Simulation summary

DFT (r2SCAN) gives pre-perovskite lead titanate a lattice thermal conductivity in its best direction at 300 K by the Boltzmann equation in r2SCAN of 3.04 W/(m K).

DFT (r2SCAN) predicts that Li2WSiN4 (space group I-4) (temperature: 300) has a lattice thermal conductivity in its best direction at 300 K by the Boltzmann equation in r2SCAN of 19.73 W/(m K), a mean lattice thermal conductivity with one isotope of each element at 300 K by the Boltzmann equation in r2SCAN of 15.57 W/(m K), a share of the heat-carrying phonons' scattering that is by four-phonon collisions at 300 K by the Boltzmann equation in r2SCAN of 3.1 %, a free path beyond which half of the heat is carried at 300 K by the Boltzmann equation in r2SCAN of 67.2 nm, a lattice thermal conductivity along a at 300 K by the Boltzmann equation in r2SCAN of 13.00 W/(m K) and a lattice thermal conductivity along b at 300 K by the Boltzmann equation in r2SCAN of 13.00 W/(m K).

r2SCAN+rVV10 gives Zr$_{6}$Hf$_{5}$PtS$_{24}$ (space group P$\bar{3}$1m, #162) (temperature: 300) a lattice thermal conductivity in its best direction at 300 K by the Boltzmann equation in r2SCAN of 4.36 W/(m K), a mean lattice thermal conductivity with one isotope of each element at 300 K by the Boltzmann equation in r2SCAN of 3.55 W/(m K), a share of the heat-carrying phonons' scattering that is by four-phonon collisions at 300 K by the Boltzmann equation in r2SCAN of 7.4 %, a free path beyond which half of the heat is carried at 300 K by the Boltzmann equation in r2SCAN of 101.7 nm, a lattice thermal conductivity along a at 300 K by the Boltzmann equation in r2SCAN of 4.36 W/(m K) and a lattice thermal conductivity along b at 300 K by the Boltzmann equation in r2SCAN of 4.36 W/(m K).

DFT (r2SCAN) gives AlGaFe$_{4}$Ta$_{2}$ (space group P4/mmm, #123) (temperature: 300) a lattice thermal conductivity in its best direction at 300 K by the Boltzmann equation in r2SCAN of 24.39 W/(m K), a mean lattice thermal conductivity with one isotope of each element at 300 K by the Boltzmann equation in r2SCAN of 24.98 W/(m K), a share of the heat-carrying phonons' scattering that is by four-phonon collisions at 300 K by the Boltzmann equation in r2SCAN of 1.7 %, a free path beyond which half of the heat is carried at 300 K by the Boltzmann equation in r2SCAN of 115.7 nm, a lattice thermal conductivity along a at 300 K by the Boltzmann equation in r2SCAN of 24.39 W/(m K) and a lattice thermal conductivity along b at 300 K by the Boltzmann equation in r2SCAN of 24.39 W/(m K).

r2SCAN+rVV10 gives Y$_{2}$PrSr$_{2}$As$_{4}$Br (space group R$\bar{3}$m, #166) (temperature: 300) a lattice thermal conductivity in its best direction at 300 K by the Boltzmann equation in r2SCAN of 5.74 W/(m K), a mean lattice thermal conductivity with one isotope of each element at 300 K by the Boltzmann equation in r2SCAN of 4.69 W/(m K), a share of the heat-carrying phonons' scattering that is by four-phonon collisions at 300 K by the Boltzmann equation in r2SCAN of 15.2 %, a free path beyond which half of the heat is carried at 300 K by the Boltzmann equation in r2SCAN of 20.0 nm, a lattice thermal conductivity along a at 300 K by the Boltzmann equation in r2SCAN of 5.74 W/(m K) and a lattice thermal conductivity along b at 300 K by the Boltzmann equation in r2SCAN of 5.74 W/(m K).

DFT (r2SCAN) predicts that BeSiAsP (space group Pmm2) (temperature: 300) has a lattice thermal conductivity in its best direction at 300 K by the Boltzmann equation in r2SCAN of 148.60 W/(m K), a mean lattice thermal conductivity with one isotope of each element at 300 K by the Boltzmann equation in r2SCAN of 123.94 W/(m K), a share of the heat-carrying phonons' scattering that is by four-phonon collisions at 300 K by the Boltzmann equation in r2SCAN of 6.8 %, a free path beyond which half of the heat is carried at 300 K by the Boltzmann equation in r2SCAN of 524.1 nm, a lattice thermal conductivity along a at 300 K by the Boltzmann equation in r2SCAN of 131.00 W/(m K) and a lattice thermal conductivity along b at 300 K by the Boltzmann equation in r2SCAN of 148.60 W/(m K).

DFT (r2SCAN) predicts that Th$_{3}$P$_{4}$ (thorium(IV) phosphide) (space group I$\bar{4}$3d, #220) (temperature: 300) has a lattice thermal conductivity in its best direction at 300 K by the Boltzmann equation in r2SCAN of 4.46 W/(m K), a mean lattice thermal conductivity with one isotope of each element at 300 K by the Boltzmann equation in r2SCAN of 4.46 W/(m K), a share of the heat-carrying phonons' scattering that is by four-phonon collisions at 300 K by the Boltzmann equation in r2SCAN of 4.5 %, a free path beyond which half of the heat is carried at 300 K by the Boltzmann equation in r2SCAN of 36.6 nm, a lattice thermal conductivity along a at 300 K by the Boltzmann equation in r2SCAN of 4.46 W/(m K) and a lattice thermal conductivity along b at 300 K by the Boltzmann equation in r2SCAN of 4.46 W/(m K).

r2SCAN+rVV10 predicts that PbCaSrSe$_{3}$ (space group I4mm, #107) (temperature: 300) has a lattice thermal conductivity in its best direction at 300 K by the Boltzmann equation in r2SCAN of 3.96 W/(m K), a mean lattice thermal conductivity with one isotope of each element at 300 K by the Boltzmann equation in r2SCAN of 3.32 W/(m K), a share of the heat-carrying phonons' scattering that is by four-phonon collisions at 300 K by the Boltzmann equation in r2SCAN of 14.2 %, a free path beyond which half of the heat is carried at 300 K by the Boltzmann equation in r2SCAN of 15.9 nm, a lattice thermal conductivity along a at 300 K by the Boltzmann equation in r2SCAN of 3.96 W/(m K) and a lattice thermal conductivity along b at 300 K by the Boltzmann equation in r2SCAN of 3.96 W/(m K).